Simulation summary

- triclinic Rb3GePSe7 (space group P-1, no. 2): r2SCAN+rVV10 mean Bader charge (Rb) 0.82 e, mean Bader charge (Ge) 1.00 e, mean Bader charge (P) 0.55 e, mean Bader charge (Se) -0.57 e
- monoclinic Ba2SnBr (space group C2/m, no. 12): r2SCAN+rVV10 mean Bader basin volume (Ba) 31.8 Å³, mean Bader basin volume (Sn) 54.4 Å³, mean Bader basin volume (Br) 39.9 Å³